First-principles data

* NbRuIrMo (Pmmm): DFT (PBEsol) Poisson's ratio (Hill average) 0.320, longitudinal speed of sound in a polycrystal 5.806 km/s, transverse speed of sound in a polycrystal 2.985 km/s, elastic Debye temperature 404.0 K
* NbO₄Sc (Pnc2): DFT (PBEsol) volume 11.5 Å³/atom
* LaRu₂Sb₂ (I4/mmm): DFT (r2SCAN) lattice constant a 4.446 Å, lattice constant c 11.14 Å, density 8.817 g/cm³, mean distance to the nearest neighbour 2.756 Å
* AgAlCaZn₂ (Imm2), in the SrAgZn₂Al lattice: vdW-DF3-opt2 density of states within about 0.2 eV of the Fermi level 0.512 states/eV per atom
* Se₂TaTe₂W (P6̄m2): rVV10 volume 24.6 Å³/atom
* MnPdCuGe2 (I-4m2): PBEsol+DMFT largest lasting moment of a d shell in the paramagnet 3.753 μB, largest instantaneous moment of a d shell 3.856 μB
* ordered Rb₀.₅Li₀.₅O (P6₃/mmc): DFT-LDA static dielectric constant 8.5
* CoCu₂In₂ (P3m1), at a pressure of 8 GPa: hybrid DFT (HSE06) (remark: doubtful) magnetic moment 0.34 μB/atom
* Ba₂LaO₆Zr (C2/m): v2-sregTM density of states within about 0.2 eV of the Fermi level 1.102 states/eV per atom
* Ba₂F₂OSe₂V₂ (I4/mmm), -1.5% strain applied along the [100] axis: DFT (r2SCAN) (remark: not the ground state) lattice constant c 19.14 Å, density 5.627 g/cm³, mean distance to the nearest neighbour 2.482 Å, shortest distance from F to its first shell of neighbours 2.627 Å, longest distance from F to its first shell of neighbours 3.013 Å, mean transverse strain 0.504 %
* half-Heusler GeInLi (F4̄3m): optB88-vdW density of states within about 0.2 eV of the Fermi level 0.051 states/eV per atom
* IrNa₂Ni (R3m): vdW-DF2 density of states within about 0.2 eV of the Fermi level 1.003 states/eV per atom, mean Fermi velocity 1.606 10⁵ m/s, spin polarisation near the Fermi level -66.18 %, largest spin moment on one atom 0.537 μB
* HgBe5S3Se3 (P3m1): hybrid DFT (HSE06) calculated band gap 2.30 eV
* TiGeO4 (I-4m2), -1% biaxial strain in the (001) plane: rigid-ion Morse (force field) energy relative to the unstrained cell 2.337 meV/atom, mean in-plane stress, positive in tension -3.480 GPa
* Co₂N (Pnnm), (001) plane strained biaxially by +2.4%: hybrid DFT (HSE06) calculated band gap 0.00 eV
* AgAl₂CuTe₄ (I4̄2m): PET-OMat-S+D3(BJ) (machine-learned potential) bulk modulus 53 GPa